Simulation summary

compound & symmetry & system & functional & remark & result \\
\hline
Si & - & complex of a substitutional Au atom and vanadium in an interstitial position, charge -1, spin 3/2, about C3v symmetry, nucleus: Si with 4 Si at 2.36 to 2.43 Å and 1 V at 2.72 Å, 2.72 Å from the atom with the most spin, mean of 3 alike & r²SCAN on HSE06 geometries & sensitive to the k-mesh & Voronoi spin population of the atom 0.085 electrons \\
C & #227 & complex of a substitutional Be atom and a substitutional Mg atom (Be$_{C}$–Mg$_{C}$), charge 0, spin 1, about C3v symmetry, nucleus: C with 4 C at 1.51 to 1.55 Å, 1.51 Å from the atom with the most spin, mean of 6 alike & r²SCAN on HSE06 geometries & - & Voronoi spin population of the atom 0.010 electrons \\
4H-SiC & P63mc & Mg on Si's site next to interstitial O, 4H polytype, charge +1, spin 1/2, on the quasi-cubic site of Si, about C1 symmetry, nucleus: C with 3 Si at 1.82 to 1.83 Å and 1 Mg at 2.02 Å, 3.52 Å from the atom with the most spin & r²SCAN on HSE06 geometries & - & Voronoi spin population of the atom 0.125 electrons \\
monoclinic ZrO$_2$ & - & complex of a Cl substitutional on O and a La substitutional on Zr (Cl$_{O}$–La$_{Zr}$), charge -1, spin 1/2, on the O site with 3 Zr at a mean 2.09 Å, about C1 symmetry, nucleus: Zr with 7 O at 2.05 to 2.28 Å, 5.57 Å from the atom with the most spin & DD-PBE0 on HSE06 geometries & - & Voronoi spin population of the atom 0.005 electrons \\
monoclinic HfO2 & P21/c & Si on Hf's site next to Sr on Hf's site, charge -1, spin 1/2, about C1 symmetry, nucleus: Hf with 7 O at 2.05 to 2.23 Å, 2.16 Å from the atom with the most spin & r²SCAN on HSE06 geometries & this charge is never the stable one & Voronoi spin population of the atom -0.005 electrons \\
hexagonal La$_2$O$_3$ & - & complex of a N substitutional on O and a Si substitutional on La (N$_{O}$–Si$_{La}$), charge +3, spin 1/2, on the O site with 4 La at a mean 2.39 Å, about C1 symmetry, nucleus: La with 6 O at 2.30 to 2.71 Å and 1 N at 2.71 Å, 2.71 Å from the atom with the most spin & r²SCAN on HSE06 geometries & - & Voronoi spin population of the atom 0.001 electrons \\
ordered Hf$_{0.5}$Zr$_{0.5}$O$_2$ & #7 & complex of a F substitutional on O and a Si substitutional on Hf (F$_{O}$–Si$_{Hf}$), polar orthorhombic phase, Hf and Zr in alternate (001) planes, charge 0, spin 1/2, on the O site with 2 Hf and 1 Zr at a mean 2.11 Å, about C1 symmetry, nucleus: Hf with 7 O at 2.03 to 2.26 Å, 3.39 Å from the atom with the most spin & DD-PBE0 on HSE06 geometries & this charge is never the stable one & Voronoi spin population of the atom 0.009 electrons \\
zinc-blende InP & F-43m & Ga on P's site, charge -1, spin 1/2, about C1 symmetry, nucleus: In with 1 Ga at 2.55 Å and 3 P at 2.57 to 2.62 Å, 2.55 Å from the atom with the most spin & PBEsol on HSE06 geometries & - & Voronoi spin population of the atom 0.043 electrons \\
rutile SnO2 & P42/mnm & N on O's site next to Zn on Sn's site, charge 0, spin 1/2, about C1 symmetry, nucleus: Sn with 6 O at 2.02 to 2.27 Å, 3.12 Å from the atom with the most spin & PBEsol on HSE06 geometries & - & Voronoi spin population of the atom 0.014 electrons \\
GaAs (gallium arsenide) & - & complex of a Si substitutional on As and an As vacancy (Si$_{As}$–V$_{As}$), charge +1, spin 1/2, about Cs symmetry, nucleus: Ga with 3 As at 2.45 to 2.46 Å, with the most spin & PBEsol on HSE06 geometries & this charge is never the stable one & Voronoi spin population of the atom 0.324 electrons \\
GaP (gallium phosphide) & - & complex of a S substitutional on P and a Ga vacancy (S$_{P}$–V$_{Ga}$), charge 0, spin 1, about C3v symmetry, nucleus: Ga with 4 P at 2.34 to 2.37 Å, 2.34 Å from the atom with the most spin, mean of 3 alike & hybrid DFT (HSE06) & - & Voronoi spin population of the atom 0.005 electrons; spin-up minus spin-down s occupation in the atom's PAW sphere -0.003 electrons; N$_p$↑ − N$_p$↓ in the atom's PAW sphere -0.003 electrons; d-orbital spin population in the atom's PAW sphere 0.007 electrons \\
Si$_2$N$_2$O & #36 & complex of N on the O site and N on the O site (N$_{O}$–N$_{O}$), charge -1, spin 1/2, about Cs symmetry, nucleus: Si with 1 O at 1.62 Å and 3 N at 1.72 Å, 4.17 Å from the atom with the most spin, mean of 2 alike & PBEsol on HSE06 geometries & this charge is never the stable one & Voronoi spin population of the atom 0.004 electrons \\
β-Si$_3$N$_4$ & - & complex of an Al substitutional on Si and a Ti substitutional on Si (Al$_{Si}$–Ti$_{Si}$), charge 0, spin 1/2, about C1 symmetry, nucleus: Si with 4 N at 1.73 to 1.74 Å, 3.34 Å from the atom with the most spin & hybrid DFT (HSE06) & - & Voronoi spin population of the atom 0.000 electrons; spin-up minus spin-down s occupation in the atom's PAW sphere -0.001 electrons; N$_p$↑ − N$_p$↓ in the atom's PAW sphere -0.001 electrons; d-orbital spin population in the atom's PAW sphere 0.001 electrons \\
α-Al$_2$O$_3$ & - & complex of a Hf substitutional on Al and an Al vacancy (Hf$_{Al}$–V$_{Al}$), charge -3, spin 1/2, about C1 symmetry, nucleus: Hf with 6 O at 1.91 to 2.26 Å, part of the defect and with the most spin & hybrid DFT (HSE06) & - & Voronoi spin population of the atom 0.670 electrons; spin-up minus spin-down s occupation in the atom's PAW sphere 0.003 electrons; N$_p$↑ − N$_p$↓ in the atom's PAW sphere 0.005 electrons; d-orbital spin population in the atom's PAW sphere 0.644 electrons \\
HfSiO$_4$ & #141 & complex of a B substitutional on Si and H in an interstitial position (B$_{Si}$–H$_{i}$), charge +1, spin 1/2, about C1 symmetry, nucleus: Si with 4 O at 1.62 to 1.63 Å, 3.2 Å from the atom with the most spin & hybrid DFT (HSE06) & - & Voronoi spin population of the atom -0.001 electrons \\
wurtzite AlN & P63mc & Ga on Al's site next to Zr on Al's site, charge 0, spin 1/2, about Cs symmetry, nucleus: Zr with 5 N at 2.06 to 2.72 Å, part of the defect and with the most spin & hybrid DFT (HSE06) & - & Voronoi spin population of the atom 0.602 electrons; spin-up minus spin-down s occupation in the atom's PAW sphere 0.039 electrons; N$_p$↑ − N$_p$↓ in the atom's PAW sphere -0.002 electrons; d-orbital spin population in the atom's PAW sphere 0.420 electrons; f-orbital spin population in the atom's PAW sphere 0.001 electrons \\